DFT results

formula  symmetry  case  functional  calculated minimum direct energy gap [eV]
La<sub>3</sub>Ta<sub>2</sub>N<sub>5</sub>O<sub>2</sub>  I4/mmm  -  DFT-HSE06  1.409
C5H3Cl2HgI2Bi  C2/c  -  MN12-SX  2.410
C38H40Cl6N6O2S2  P-1  at 0.5 GPa  DD-r²SCANH  1.208
carbon diselenide  P4<sub>2</sub>/mnm  -  r²SCAN+D4  2.575